Computed values

Q: What does unimolecular rate theory on r2SCAN-D4//PBE0-D3(BJ) give for gaseous WO2F (10 Pa in 100 Pa of N2) (remark: the same calculation in ωB97M-V missed its lab check on main-group rates)?
A: The log10 of the upper limit to the total single-step unimolecular decomposition rate in s⁻¹ at 100 °C is -71.2, the log10 of the upper limit to the total single-step unimolecular decomposition rate in s⁻¹ at 200 °C is -53.3, the log10 of the upper limit to the total single-step unimolecular decomposition rate in s⁻¹ at 300 °C is -41.8 and the log10 of the upper limit to the total single-step unimolecular decomposition rate in s⁻¹ at 400 °C is -33.7.